1. SiHF3* on Ir(111): r2SCAN+rVV10//rev-vdW-DF2 (remark: the same calculation in rev-vdW-DF2 missed its lab check on binding energies) harmonic-oscillator adsorption free energy at 10 Pa, 200 °C 0.76 eV, harmonic-oscillator adsorption free energy at 10 Pa, 300 °C 0.97 eV, harmonic-oscillator adsorption free energy at 10 Pa, 400 °C 1.18 eV
2. N interstitial at the coincidence interface between tetragonal WSi2(110) and Ta-terminated TaN(0001) (WC structure), Γ = 1/0.71 atoms/nm², 4:9 interface supercell, twisted by 0.2°, TaN lattice strained 3.1% and 2.3%: DFT-r2SCAN (remark: not checked against measurements; an idealized interface, with no sites tried inside the TaN; the host has moments that may be an artifact; the conductor would break within itself first) free-surface segregation energy (interstitial, bulk WSi2 reference, solute on the TaN fracture face, negative = binding) -6.35 eV
3. alpha-GaN, point defect Cu_{Ga}: DFT-r2SCAN nearest-neighbour distance d_NN of Cu (neighbour: N), charge -2 2.02 Å, Cu displacement from the ideal lattice site, charge state -2 0.08 Å
4. Al-site vacancy at the Al/Ru-terminated surface of the Os2Al3-type Ru2Al3(103) slab, most stable bulk-truncated termination: DFT-PBEsol (remark: the same calculation in r2SCAN missed its lab check on pure metals' adatoms; uses lower magnetic states in which it wasn't relaxed) migration barrier parallel to [010] 0.76 eV, effective diffusion barrier along [010], formation energy plus migration barrier, stoichiometric crystal at 300 °C 1.65 eV
5. HfZrO4 in Pc, C on O's site, polar orthorhombic phase, Hf and Zr in alternate (001) planes, charge -2, on the O site with 2 Hf at 2.12 to 2.24 Å and 2 Zr at 2.15 to 2.26 Å, atom: Zr with 1 C at 2.10 Å and 6 O at 2.11 to 2.32 Å, 2.1 Å from the defect: DFT-r2SCAN ground-state Bader charge of Zr 2.46 e, Δq_Bader(Zr) relative to the pristine bulk -0.21 e
6. *AlFI2 → *AlFI + *I on the Al/Rh-terminated RhAl(110) facet: r2SCAN+rVV10//rev-vdW-DF2 (remark: the same calculation in rev-vdW-DF2 missed its lab check; a bond is so stretched that an adsorbate may be little more than its pieces) activation barrier relative to the adsorbed reactant 0.25 eV
7. amorphous InGaZnO4 of low density (4.75 g/cm³), Zn atom (bonded to 4 O; 2.80 Å from the defect) at an O vacancy (charge +2; the missing O was bonded to 2 In and 1 Ga; nearest metals Ga at 2.0 Å, In at 2.4 Å, Zn at 2.8 Å, Ga at 2.8 Å and In at 2.8 Å): HSE06 on r2SCAN geometries (remark: such values missed their lab check; a learned potential made the glass; includes a lasting rearrangement of the glass) QCC C_Q for Zn-67 33.5 MHz
8. clean Si0.25Ge0.75(001)-2×1, band of the rock of GeH3 bonded to Si (mixed with the motion of the slab's own bonds; 2 modes per cell) at the reacting site after the step GeH4(g) → GeH3* + H* (at the two atoms of one dimer (bare Si and bare Si)), lateral cell size 2.5 nm²: DFT-PBEsol (remark: the product may have lower forms) mean harmonic wavenumber weighted by IR intensity 445 cm^-1